Simulation summary

| Compound | System | Method | Remark | Forward barrier Ea,fwd, referenced to the adsorbed reactant [eV] |
|---|---|---|---|---|
| reaction RuO(dmpd)* → Ru(dmpd)* + O* on Ru(0001) | dmpd: 2,4-dimethylpentadienyl | optB88-vdW//rev-vdW-DF2 | the same calculation in rev-vdW-DF2 missed its lab check; the barrier may be far too high, as the path may not begin at the reactant's lowest pose | 0.30 |
| the reaction Al(CH3)2F* → Al(CH3)2* + F* on Mo(110) | - | RPBE//rev-vdW-DF2 | a pose with a barely broken bond is lower | 0.58 |